DFT results

Crystal	Space group	System	Theory	Remark	Result
B2ReTi2	P4/mbm, tetragonal	-	r2SCAN, with independent particles	-	k_film(193 nm) 2.26; real part of the film's complex refractive index at 193 nm 1.89; thickness for OD 3 at 193 nm 47 nm
SiTiZn	Cmcm, orthorhombic	-	a learned potential, on a structure that the potential relaxed and DFT didn't	-	mean atomic volume of the structure optimised with a machine-learned potential and not with DFT 14.98 Å^3/atom; MLFF formation energy E_form of the MLFF-optimised structure without DFT re-optimisation -0.305 eV/atom; MLP-predicted formation energy with respect to competing phases for a structure relaxed by the MLP only, without DFT 167 meV/atom
AgI	F-43m	(211) surface	r2SCAN+rVV10	-	E_surf 0.2 J/m2
BaBi2Zn	I4/mmm, tetragonal	-	r²SCAN	-	bulk modulus B0 36 GPa
Cu2LiSn	Pmmn, orthorhombic	(010) face	r²SCAN	perhaps lowered by a distortion	E_surf 0.8 J/m2
GeInTe3	P-31m, trigonal	-	r2SCAN+rVV10	-	ρ 5.90 g/cm³; formation energy ΔEcp relative to the most competing phases -24 meV/atom; cohesive energy (E_coh) 3.09 eV/atom
Sc2MoC3	P-3m1	(01-11) surface, another cut	r²SCAN	-	E_surf 1.9 J/m2
NaTlGa2Te3	C2/m	-	r2SCAN+rVV10	-	net spin moment 0.0 μB/atom
Al6La5NdO18	P321, trigonal	-	r²SCAN	-	Debye average elastic wave velocity (vm) 4.59 km s⁻¹; max. P-wave velocity VP over all directions 8.01 km s⁻¹; slowest speed of sound in any crystal direction 3.25 km s⁻¹; acoustic impedance Z (polycrystal) 48.3 MRayl; Cahill's glass limit of the phonon thermal conductivity at 300 K 1.39 W/mK
AgS2Sc	R-3m, rhombohedral	-	HSE	-	calculated direct band gap 2.93 eV
β-Al2O5Ti	-	temperature: 300, carriers: holes, doping: 19	r²SCAN	-	calculated energy gap Eg of the underlying band structure 3.47 eV
Cu3Au2	I4/mmm	start: PBEsol	G₀W₀@PBEsol	-	electron lifetime at 2 eV (G0W0 on PBEsol) 15.7 fs; electron IMFP at 2 eV from PBEsol-based G0W0 21.1 nm; G0W0/PBEsol hot-hole lifetime at 2 eV 21.0 fs; hole inelastic mean free path at 2 eV (G0W0 on top of PBEsol) 2.5 nm; electron IMFP at 5 eV from PBEsol-based G0W0 3.4 nm
Li5ZnN4	P4/m	-	r²SCAN	-	ΔEf -0.2 eV/atom
AsSb9SiZn11	P1, triclinic	-	r²SCAN	-	net spin moment 0.0 μB/atom
Ga12O19Zn	R-3, rhombohedral	-	r²SCAN	-	atomic volume 10 Å^3/atom
GaGe2LiN4	I-4, tetragonal	-	r²SCAN	-	net spin moment 0.0 μB/atom